First-principles data

orthorhombic MgSnO2 (space group Fmm2), neutral Sn vacancy defect (VSn) (site 2 of 2), 36-atom simulation cell | r2SCAN+D3(BJ) | net μ_spin per cell 2 μ_B | highest spin moment of any atom 0.305 μ_B
high-pressure clinoenstatite (MgSiO3) (space group C2/c), In on the Mg site (InMg) (site 1 of 2), 1 of 12 replaced | DFT-LDA (remark: doubtful) | net μ_spin per cell 0.035 μ_B | highest spin moment of any atom 0.010 μ_B
Ca3ScCoO6 (space group R-3c), Ni substituting for Co, 1 in 4 | PBEsol+SOC | net μ_spin per cell 1.002 μ_B | highest spin moment of any atom 0.711 μ_B | maximum absolute local orbital moment 0.043 μ_B
orthorhombic Ga4AlAsSb4 (space group Imm2), neutral Al-on-Sb antisite defect (AlSb) (site 1 of 4), 30-atom simulation cell | r2SCAN+rVV10 (remark: doubtful: the moment doesn't fit the electron count, so bands are partly filled on this k-mesh) | net μ_spin per cell 0.638 μ_B | highest spin moment of any atom 0.088 μ_B
monoclinic CaCr2O6 (space group C2/m), Y on the Ca site (YCa), 1 of 4 replaced | PBEsol+U | net μ_spin per cell 9 μ_B | highest spin moment of any atom 1.584 μ_B
triclinic MnBi2S4 (space group P-1), Fe on the Mn site (FeMn) (site 2 of 2), 1 of 4 replaced | r2SCAN meta-GGA (remark: not the ground state) | net μ_spin per cell 19 μ_B | highest spin moment of any atom 4.467 μ_B
orthorhombic Mg3MnO4 (space group Cmmm), Fe on the Mn site (FeMn), 1 of 8 replaced | r2SCAN meta-GGA | net μ_spin per cell 1 μ_B | highest spin moment of any atom 4.342 μ_B
tetragonal Zr2FePtSb2 (space group I-42d), neutral Fe interstitial (Fe(i)), 24-atom simulation cell | SCAN | net μ_spin per cell 2 μ_B | highest spin moment of any atom 1.965 μ_B